DFT results

beta-silicon nitride in P6₃/m, Si-site P adjacent to an O interstitial defect, net spin moment: 1 μB for charge -2, 0 μB for charge -3, metastable defect configuration for charge -2; DFT-r2SCAN (remark: it has rearranged away from the named sites; one charge is never the lowest (negative U)); mass-weighted displacement ΔQ between the charge states (-2/-3): 1.76 amu^½ Å; largest displacement of an atom between the charge states (-2/-3): 0.28 Å
H interstitial near SiO₂/Si(001) with 1.5% biaxial tension, amorphous SiO₂ layer, 1.2 Å away from interface 1, bonded to 1 silicon when the charge is +1 and to 1 hydrogen when it is -1; DFT-HSE06 (remark: one site in one model; a metastable level; its rebonding leaves an atom further out short of a bond; the defect moves or rebonds away from this site; the H stays a proton, with its electrons on the stack's own atoms; not converged with the cell's size; its depth differs with its charge; this method missed its lab check; includes rebonding); mass-weighted displacement ΔQ between the charge states (0/-1): 10.2 amu^½ Å
C-type yttrium oxide, Y-site vanadium, Y site with O coordination number 6 and average bond distance 2.28 Å, supercell moment 1 μB for charge +1, 2 μB for charge 0; DD-r2SCAN; mass-weighted displacement ΔQ between the charge states (+1/0): 1.68 amu^½ Å; largest displacement of an atom between the charge states (+1/0): 0.21 Å
monoclinic hafnium oxide, W interstitial defect, spin state with total moment 1 μB for defect charge +1 and 0 μB for defect charge 0; DD-r2SCAN (remark: the spin is unsure); mass-weighted displacement ΔQ between the charge states (+1/0): 2.76 amu^½ Å; largest displacement of an atom between the charge states (+1/0): 0.15 Å
α-quartz SiO2 in P3221, Zr on Si's site next to interstitial Li, net spin 1 μB at charge 0 and 0 μB at charge -1; DFT-r2SCAN; mass-weighted displacement ΔQ between the charge states (0/-1): 10.52 amu^½ Å; largest displacement of an atom between the charge states (0/-1): 1.57 Å
rutile SnO2 in P42/mnm, Y on Sn's site, net spin 1 μB at charge 0 and 0 μB at charge -1; DD-r2SCAN; mass-weighted displacement ΔQ between the charge states (0/-1): 3.38 amu^½ Å; largest displacement of an atom between the charge states (0/-1): 0.17 Å
O-vacancy defect near the interface between Al₂O₃ and Si(001), interface 2 (lower Si (001) face vs. Al₂O₃), 0.5 Å into a-Al₂O₃, site with bonds to 1 Al and 1 Si; DFT-HSE06 (remark: one site in one model; one charge is only metastable; includes a wider rearrangement of the stack; not converged with the cell's size; a lower structure may be missing; this method missed its lab check; includes rebonding); mass-weighted displacement ΔQ between the charge states (+2/0): 19.5 amu^½ Å
wurtzite gallium nitride, Ga-site Mg adjacent to Ga-site Zn, spin state with total moment 2 μB for defect charge 0 and 1 μB for defect charge -1; HISS; mass-weighted displacement ΔQ between the charge states (0/-1): 2.14 amu^½ Å; largest displacement of an atom between the charge states (0/-1): 0.19 Å
an O vacancy near the interface of SiO2 on the polar faces of Al0.25Ga0.75N, 5.8 Å into the amorphous SiO2 from interface 2, the N face, (000-1), of Al0.25Ga0.75N against SiO2, at a site bonded to 2 Si; DFT-HSE06 (remark: one site in one model; a nearby site is lower; a lower state of another sort isn't counted; not converged with the cell's size; this method missed its lab check; includes rebonding); mass-weighted displacement ΔQ between the charge states (+2/0): 13.7 amu^½ Å
wurtzite AlN in P63mc, Mo on Al's site, net spin 0 μB at charge +3 and 1 μB at charge +2; DFT-r2SCAN; mass-weighted displacement ΔQ between the charge states (+3/+2): 1.05 amu^½ Å; largest displacement of an atom between the charge states (+3/+2): 0.08 Å
zinc-blende GaSb in F-43m, Ni on Ga's site, net spin 2 μB at charge -1 and 1 μB at charge -2; DFT-HSE06; mass-weighted displacement ΔQ between the charge states (-1/-2): 2.96 amu^½ Å; largest displacement of an atom between the charge states (-1/-2): 0.13 Å
HfZrO4 in Pc, Al on Zr's site next to interstitial H, net spin 1 μB at charge -1 and 0 μB at charge -2, in a metastable form at charge -2; HISS (remark: one charge is never the lowest (negative U)); mass-weighted displacement ΔQ between the charge states (-1/-2): 3.15 amu^½ Å; largest displacement of an atom between the charge states (-1/-2): 0.20 Å